Simulation summary

[evGW0@r2SCAN] Bi6O8Te (R-3, no. 148): calculated E_gap = 2.79 eV
[HSE12s] MgPt5Al4 (P4/mmm, no. 123): calculated E_gap = 0.00 eV